Simulation summary

Crystal	Symmetry	Case	Functional	Remark	γ_surf [J/m2]
ErFeRu	Imma, no. 74	(0 1 3) face	r²SCAN+rVV10	-	2.20
Ti3Pd5	P4/mmm, no. 123	(1 1 0) face	DFT-r2SCAN	-	1.66
Hg3In2Se6	R3	(10-10) surface	r²SCAN+rVV10	-	0.39
MnPt3B	Pm-3m	(100) surface	DFT-r2SCAN	perhaps lowered by a distortion	0.79
Gd3InO	Pm-3m, no. 221	(2 2 1) face	DFT-r2SCAN	-	1.16
Ti2TcSi6	C222, no. 21	(1 1 1) face	DFT-r2SCAN	-	1.89
ThTi7O16	P1, no. 1	(0 1 -1) face	DFT-r2SCAN	-	0.96
Tb3Se2	R-3m, no. 166	(01-18) face	r²SCAN+rVV10	-	1.01
NaTl-type LiIn	-	(1 1 0) face	DFT-r2SCAN	-	0.55
Mg2RhGe2	C2/m, no. 12	(1 0 0) face	DFT-r2SCAN	-	1.12
Sr2AgIn3	Cm, no. 8	(3 1 -2) face	DFT-r2SCAN	-	0.65
PbGeSe2	Pmc21, no. 26	(0 0 1) face	r²SCAN+rVV10	may be polar	0.42
Sr2PdAl2	Immm	(310) surface	DFT-r2SCAN	-	0.67
BaZnBiAs	I4/mmm, no. 139	(1 1 2) face	r²SCAN+rVV10	perhaps lowered by a distortion	0.66
Sc2Ir3Al	Cmmm, no. 65	(1 1 1) face	DFT-r2SCAN	-	2.27
Cu3NbSe2S2	Cmm2, no. 35	(1 1 0) face	DFT-r2SCAN	may be polar	0.67